Calculated properties

According to rev-vdW-DF2//r²SCAN+rVV10, dicarbonyl(cyclopentadienyl)cobalt adsorbed on a full inhibitor layer of butanethiol (bound by BuSH → C4H9S* + ½ H2; 6.1 per nm²), less one molecule per cell, on clean (0001) surface of cobalt (1.47 nm² cell) (remark: not checked against measurements) has an energy of molecular adsorption, with negative values meaning bound of -0.27 eV.